First-principles data

SnCuPF in P4/mmm, neutral P-site vacancy, 32-atom cell, from the pure elements by PET-OMAD-S (machine-learned potential) -> formation energy 0.98 eV
AgMg3 in P63/mmc, (0001) surface, 4.9 Å film by SevenNet-l3i5 (machine-learned potential) -> surface energy 0.53 J m-2